First-principles data

otherwise H-saturated Si(001)(2×1), reaction GeH3* + H* → GeH2* + H2(g) (elimination from an adsorbed fragment; the group's H leaves with the other site's H) at neighbouring atoms of two dimers in one row (Ge-GeH3 and Ge-H), in-plane supercell area 2.36 nm² by transition-state theory on HSE06-D3(BJ)//r2SCAN+rVV10 (remark: not checked against measurements) => decadic logarithm of the kinetic constant for passing over the barrier, k in s⁻¹, at 400 °C -1.6, decadic logarithm of the kinetic constant for passing over the barrier, k in s⁻¹, at 600 °C 2.1, decadic logarithm of the kinetic constant for passing over the barrier, k in s⁻¹, at 800 °C 4.5, decadic logarithm of the kinetic constant for passing over the barrier, k in s⁻¹, at 1000 °C 6.2
otherwise saturated H/Si(001)-(2×1) surface, reaction CH2CH(CH3)2* → H* + CH2C(CH3)2(g) (β-hydride elimination; the group's β H atom goes to the Si atom that bore the alkyl) at the two atoms of one dimer (Si-CH2CH(CH3)2 and Si-H), A_cell = 2.36 nm² by transition-state theory on HSE06-D3(BJ)//r2SCAN+rVV10 (remark: not checked against measurements) => barrier-crossing rate constant at 400 °C expressed as log10(k/s⁻¹) -8.0, barrier-crossing rate constant at 600 °C expressed as log10(k/s⁻¹) -3.1, barrier-crossing rate constant at 800 °C expressed as log10(k/s⁻¹) 0.0, barrier-crossing rate constant at 1000 °C expressed as log10(k/s⁻¹) 2.1
low-cristobalite SiO₂(101) with 4.9 single silanol groups per square nanometre, reaction La-O-H* + Hf(NMe2)4 → La-O-Hf(NMe2)3* + HNMe2 (next cycle's ligand exchange; following O-H* + LaCp3 → O-La(C5H5)2* + CpH and then O-La(C5H5)2* + H2O → O-La(C5H5)(OH)* + CpH and then O-La(C5H5)(OH)* + H2O → O-La(OH)2* + CpH; the grafted La is bonded to two O and two OH of the surface), in-plane supercell area 1.63 nm² by transition-state theory on rev-vdW-DF2//r2SCAN+rVV10 (remark: r2SCAN+rVV10 missed its lab check on barriers; a barrierless path may exist; a lower path may exist; other bonds change too) => lg(k/s⁻¹), adsorbed state → TS, at 100 °C 3.7, lg(k/s⁻¹), adsorbed state → TS, at 200 °C 5.6, lg(k/s⁻¹), adsorbed state → TS, at 300 °C 6.8, lg(k/s⁻¹), adsorbed state → TS, at 400 °C 7.7
H-covered Si(001) 2×1 with one P atom bonded to the first atom as its dimer partner, reaction H* + H* → H2(g) (recombinative desorption) at neighbouring atoms of two dimers in one row (Si-H and Si-H), hydrogen-free phosphorus atom, 2.36 nm² lateral cell by transition-state theory on rev-vdW-DF2//r2SCAN+rVV10 (remark: r2SCAN+rVV10 missed its lab check on barriers) => decadic logarithm of the kinetic constant for passing over the barrier, k in s⁻¹, at 400 °C -1.1, decadic logarithm of the kinetic constant for passing over the barrier, k in s⁻¹, at 600 °C 2.4, decadic logarithm of the kinetic constant for passing over the barrier, k in s⁻¹, at 800 °C 4.7, decadic logarithm of the kinetic constant for passing over the barrier, k in s⁻¹, at 1000 °C 6.2
β-Si3N4(0001) with 6.0 Cl and 6.0 NH per nm², etch step (*N)2(*NH)SiCl + HF(g) + HF(g) → (*N)2(*NH)SiF + HCl(g) + HF(g) (HF replacing Cl, with a second HF as the proton's relay), 1.50 nm² cell by transition-state theory on r2SCAN+rVV10 (remark: this method missed its lab check on barriers) => log₁₀[k(25 °C)/s⁻¹] for reaction from the adsorbed complex -15.1, log₁₀[k(250 °C)/s⁻¹] for reaction from the adsorbed complex -4.3, log₁₀[k(600 °C)/s⁻¹] for reaction from the adsorbed complex 1.4
hydroxylated m-HfO₂(1̄11) with 2.3 terminal and 2.3 bridging OH groups per nm², reaction O-SiMe2(NMe2)* + H2O → O-SiMe2(OH)* + HNMe2 (co-reactant's ligand exchange; following O-H* + SiMe2(NMe2)2 → O-SiMe2(NMe2)* + HNMe2; the grafted Si is bonded to one O of the surface), in-plane supercell area 1.31 nm² by transition-state theory on RPBE//r2SCAN+rVV10 (remark: r2SCAN+rVV10 missed its lab check on barriers; a higher saddle may lie on the way; the barrier may be largely the molecule's release from another site) => lg(k/s⁻¹), adsorbed state → TS, at 400 °C 1.0
otherwise H-saturated Ge(001)(2×1), reaction SiH2Cl* → SiH* + HCl(g) (elimination from an adsorbed fragment; the group's Cl leaves with one of its own H atoms) at the two atoms of one dimer (Ge-SiH2Cl and Ge-H), in-plane supercell area 2.56 nm² by transition-state theory on r2SCAN+rVV10 (remark: not checked against measurements) => log10 of the rate constant in s⁻¹ from the start of the path at 300 °C -10.9, log10 of the rate constant in s⁻¹ from the start of the path at 400 °C -7.2, log10 of the rate constant in s⁻¹ from the start of the path at 500 °C -4.5